Al1 C1 Ta2 (No. 194), Va$_{\mathrm{Al}}$ (q = 0)
functional: r2SCAN
remark: not checked against measurements
formation energy referenced to bulk Al: 2.94 eV